Computed values

formula	space group	system	theory	remark	result	experiment
GeO6Si2	C2, no. 5	+2.4% biaxial strain parallel to (001)	PET-OMat-S (machine-learned potential)	-	atomic volume 14 Å³/atom	-
stannic oxide	C2/c, no. 15	-	DFT (PBE)	-	CBM effective mass 0.29 m₀	SnO2 (P42/mnm): electron mass = 0.3 m_e (density-of-states)
sodium titanium oxide NaTiO2	R-3m, no. 166	-	PW91	-	net spin moment 0.1 μB per atom	-
FeNi3B2	Fmm2	-	PET-OMat-S (machine-learned potential)	-	atomic volume 9 Å³/atom	-
gallium chromium phosphide GaCrP	P-62m, no. 189	ε_[1-100] = +0.8%, uniaxial	DFT (PBE)	-	density of states within about 0.2 eV of the Fermi energy 0.712 states/eV per atom; spin polarization P close to the Fermi level -1.83 %; max. atomic spin moment m_s 0.993 μB	-
BiSbSe2Cl2	P21/m	-	MACE-MPA-0 (machine-learned potential)	doubtful: it includes the strain energy of another functional's geometry	ΔE_f -0.6 eV/atom	-
C5Ge4Si5	Cm, no. 8	-	TPSS	-	density of states within about 0.4 eV of the Fermi energy 0.106 states/eV per atom	-
chromium tungsten molybdenum nitride Cr2WMoN4	Pmm2, no. 25	-	DFT (PBEsol)	-	atomic volume 9 Å³/atom	-